r2SCAN meta-GGA run on Se4SnTl2Zn [No. 121] finished: B0 = 29 GPa
MACE-MPA-0 (machine-learned potential) run on Bi2CoIn2Ni [No. 160] finished: B0 = 65 GPa
HSE06+D3 run on In2S2Se [No. 166] finished: B0 = 35 GPa
Stillinger-Weber (force field) run on Cd3Hg2Se6Zn [No. 156] finished: B0 = 55 GPa
SevenNet-l3i5 (machine-learned potential) run on Ag2CoNi [No. 187] finished: B0 = 138 GPa
r2SCAN meta-GGA run on Ag3Hf4Ru [No. 123] finished: B0 = 141 GPa
r2SCAN meta-GGA run on Sc3In [Pm-3m] finished: B0 = 64 GPa
GGA-PBEsol run on IrLiSiZr [No. 216] finished: B0 = 172 GPa